Simulation summary

* Al3NiIrRu (P3m1), in the unit cell of RuCoNiAl3: r²SCAN density of states within about 0.2 eV of the Fermi energy 0.387 states/eV per atom, direction-averaged ωp 4.685 eV, intraband plasma frequency ωp (E ∥ ab) 4.667 eV, ħω_p,c 4.721 eV, direction-averaged ρλ 14.48 10⁻¹⁶ Ω m², basal-plane ρλ 14.14 10⁻¹⁶ Ω m²
* CuPtMo (P-6m2): r2SCAN+SOC density of states within about 0.2 eV of the Fermi energy 0.420 states/eV per atom, average vF 5.034 10⁵ m/s